Simulation summary

| compound | symmetry | theory | remark | result |
|---|---|---|---|---|
| Li$_{3}$Nb$_{3}$Fe$_{2}$OsSn$_{3}$ | No. 44 | LAK | doubtful | harmonic average of the effective mass of holes over crystal directions 0.766 mₑ |
| barium magnesium selenide BaMgSe$_{2}$ | No. 160 | TASK | - | harmonic average of the effective mass of holes over crystal directions 0.471 mₑ |
| Cd$_{8}$S$_{2}$Te$_{5}$Se | No. 1 | HISS | - | harmonic average of the effective mass of holes over crystal directions 0.356 mₑ; energy of mixing ΔE$_{mix}$ (reference states: Cd$_{4}$SSe$_{3}$ and Cd$_{4}$STe$_{3}$, both in space group Pmn21) 3.559 meV per atom |
| Ca$_{2}$PCl | No. 166 | PBEsol | - | harmonic average of the effective mass of holes over crystal directions 0.692 mₑ; isotropic shear modulus μ (Hill approximation) 23.58 GPa; isotropic Young's modulus in the Voigt–Reuss–Hill (VRH) scheme 58.84 GPa; elastic stiffness coefficient c$_{11}$ 80.94 GPa; elastic stiffness coefficient c$_{12}$ 25.31 GPa |
| BaAg$_{2}$SiSe$_{4}$ | No. 23 | PBEsol+D3 | doubtful: the gap is so narrow that the bands may be inverted | harmonic average of the effective mass of holes over crystal directions 0.363 mₑ |
| potassium aluminum germanide KAlGe | No. 187 | TASK | doubtful | harmonic average of the effective mass of holes over crystal directions 0.230 mₑ |
| strontium silver selenide SrAg$_{2}$Se$_{2}$ | No. 164 | N12 | - | harmonic average of the effective mass of holes over crystal directions 0.211 mₑ; isotropic shear modulus μ (Hill approximation) 20.71 GPa; isotropic Young's modulus in the Voigt–Reuss–Hill (VRH) scheme 54.59 GPa; elastic stiffness coefficient c$_{11}$ 83.86 GPa; elastic stiffness coefficient c$_{12}$ 35.54 GPa |
| Ba$_{6}$GeO$_{8}$ | No. 225 | PBEsol | - | harmonic average of the effective mass of holes over crystal directions 1.077 mₑ; isotropic shear modulus μ (Hill approximation) 40.04 GPa; isotropic Young's modulus in the Voigt–Reuss–Hill (VRH) scheme 103.4 GPa; elastic stiffness coefficient c$_{11}$ 143.3 GPa; elastic stiffness coefficient c$_{12}$ 52.40 GPa |
| sodium lithium magnesium selenide NaLiMgSe$_{2}$ | No. 119 | TM | - | harmonic average of the effective mass of holes over crystal directions 0.768 mₑ |
| InGa$_{2}$P$_{2}$Sb | No. 44 | TASK | - | harmonic average of the effective mass of holes over crystal directions 0.178 mₑ |
| cesium rubidium thallium bromide Cs$_{2}$Rb$_{2}$TlBr$_{5}$ | No. 5 | HSE06 | doubtful | harmonic average of the effective mass of holes over crystal directions 1.502 mₑ |
| BiSb$_{3}$SeTe$_{5}$ | No. 8 | r2SCAN+D4 | - | harmonic average of the effective mass of holes over crystal directions 0.150 mₑ; energy of mixing ΔE$_{mix}$ (reference states: Sb$_{4}$SeTe$_{5}$ and Bi$_{4}$SeTe$_{5}$, both in space group C2/m) 3.880 meV per atom |